Calculated properties

formula; space group; system; method; result
monoclinic Sc2Te3 (scandium sesquitelluride); P21/m; at 600 kelvin; r²SCAN+rVV10; "κL ∥ a (within one 100 nm grain) 0.93 W/m-K; b-axis κph within one 100 nm crystallite 1.9 W/m-K; κL along c in a single 100 nm grain 0.90 W/m-K"
AgTaS3; Cmcm; holes; HSE06 + spin-orbit coupling; maximum PF/τ at 900 K with a Seebeck coefficient of at least 100 μV/K in magnitude 19 ×10¹⁰ W/(m K² s)